Simulation summary

compound; method; remark; result; experiment
Pd (111)/baddeleyite-structured HfO₂ (1̄11) stack; r²SCAN+rVV10 with HSE06 band edges; -; electron barrier 2.63 eV; -
Pt on BeTe (001); r²SCAN with HSE06 band edges; "this method failed a lab check: a barrier's change between two contacts on one III–V crystal; this method failed a lab check: a barrier's change between two nitrides or other such compounds on Si or Ge"; "electron barrier 2.10 eV; hole barrier 0.305 eV"; -
TiN (100) contact to monolayer Sb₂Te₃; r²SCAN+rVV10 with HSE06 band edges; this method failed a lab check: a barrier's change between two contacts, against spectra; "electron barrier -0.445 eV; hole barrier 1.18 eV"; -
Mo on CdTe(110); r²SCAN with HSE06 band edges; "this method failed a lab check: a barrier's change between two contacts on one III–V crystal; this method failed a lab check: a barrier's change between two nitrides or other such compounds on Si or Ge"; "electron barrier -0.0105 eV; hole barrier 1.25 eV"; Mo on CdTe: Schottky barrier for holes = 0.51 eV (film, back contact of CdTe solar cell, highest value found, J-V-T)
W (110)/MgWO₄ (010) stack; r²SCAN+rVV10 with HSE06 band edges; -; electron barrier 0.537 eV; -
orthorhombic Si₂N₂O (010) with a cubic TaN (100) overlayer; r²SCAN+rVV10 with HSE06 band edges; this method failed a lab check: a barrier's change between two metals on one substrate; "electron barrier 4.32 eV; hole barrier 2.33 eV"; -
hexagonal K₃Sb (101̄1) with a cubic TiN (100) overlayer; r²SCAN+rVV10 with HSE06 band edges; this method failed a lab check: a barrier's change between two metals on one substrate; "electron barrier -0.0411 eV; hole barrier 0.910 eV"; -
Tl (0001) contact to monolayer arsenene; r²SCAN+rVV10 with HSE06 band edges; this method failed a lab check: a barrier's change between two contacts, against spectra; "electron barrier 0.557 eV; hole barrier 1.55 eV"; -
Mo(110) on TiO2(101) (anatase structure); r²SCAN+rVV10 with HSE06 band edges; -; electron barrier 0.105 eV; -
TiGe₂ on AlP (001); r²SCAN with HSE06 band edges; "this method failed a lab check: a barrier's change between two contacts on one III–V crystal; this method failed a lab check: a barrier's change between two nitrides or other such compounds on Si or Ge"; "electron barrier 0.441 eV; hole barrier 1.82 eV"; -
trigonal SiO₂ (011̄1) with a cubic TiW (100) [bcc (100)] overlayer; r²SCAN+rVV10 with HSE06 band edges; this method failed a lab check: a barrier's change between two metals on one substrate; "electron barrier 2.68 eV; hole barrier 5.18 eV"; -
PbFCl-type LaSF (001) with a face-centered cubic Pt (100) overlayer; r²SCAN+rVV10 with HSE06 band edges; this method failed a lab check: a barrier's change between two metals on one substrate; "electron barrier 0.0236 eV; hole barrier 2.33 eV"; -
Pm-3m CoGa(110) on P63mc CdSe(11-20); r²SCAN+rVV10 with HSE06 band edges; this method failed a lab check: a barrier's change between two metals on one substrate; "electron barrier -0.142 eV; hole barrier 1.60 eV"; -
hexagonal Na₃Sb (0001) with a face-centered cubic Pd (111) overlayer; r²SCAN+rVV10 with HSE06 band edges; this method failed a lab check: a barrier's change between two metals on one substrate; "electron barrier 0.0948 eV; hole barrier 0.793 eV"; -
P63/mmc Ru(10-11) on I41/amd HfSiO4(110); r²SCAN+rVV10 with HSE06 band edges; this method failed a lab check: a barrier's change between two metals on one substrate; "electron barrier 2.74 eV; hole barrier 4.55 eV"; -
cubic CaS (100) with a cubic LaZn (110) overlayer; r²SCAN+rVV10 with HSE06 band edges; this method failed a lab check: a barrier's change between two metals on one substrate; "electron barrier 0.368 eV; hole barrier 3.03 eV"; -
cubic CaS (100) with an oP₁₀-CrB₄ (101) overlayer; r²SCAN+rVV10 with HSE06 band edges; this method failed a lab check: a barrier's change between two metals on one substrate; "electron barrier 1.38 eV; hole barrier 2.01 eV"; -
cubic La₂Hf₂O₇ (110) with a face-centered cubic Au (111) overlayer; r²SCAN+rVV10 with HSE06 band edges; this method failed a lab check: a barrier's change between two metals on one substrate; "electron barrier 3.10 eV; hole barrier 2.81 eV"; -
Y on ZnS (110); r²SCAN with HSE06 band edges; "this method failed a lab check: a barrier's change between two contacts on one III–V crystal; this method failed a lab check: a barrier's change between two nitrides or other such compounds on Si or Ge"; "electron barrier 1.10 eV; hole barrier 2.26 eV"; -
cubic NaF (100) with a rutile-type IrO₂ (110) overlayer; r²SCAN+rVV10 with HSE06 band edges; this method failed a lab check: a barrier's change between two metals on one substrate; "electron barrier 3.55 eV; hole barrier 5.29 eV"; -
Fddd TiGe2(111) on Fm-3m BaO(100); r²SCAN+rVV10 with HSE06 band edges; this method failed a lab check: a barrier's change between two metals on one substrate; "electron barrier 0.970 eV; hole barrier 2.26 eV"; -
cubic BaTe (100) with a cubic TaIr₃ (100) overlayer; r²SCAN+rVV10 with HSE06 band edges; this method failed a lab check: a barrier's change between two metals on one substrate; "electron barrier 0.467 eV; hole barrier 1.58 eV"; -
trigonal SrSb₂O₆ (112̄0) with a CuAl2-type FeSn₂ (110) overlayer; r²SCAN+rVV10 with HSE06 band edges; this method failed a lab check: a barrier's change between two metals on one substrate; "electron barrier 1.09 eV; hole barrier 3.76 eV"; -
Fm-3m Co(100) on Fd-3m C(100), fit 2; r²SCAN+rVV10 with HSE06 band edges; this method failed a lab check: a barrier's change between two metals on one substrate; "electron barrier 4.57 eV; hole barrier 0.737 eV"; -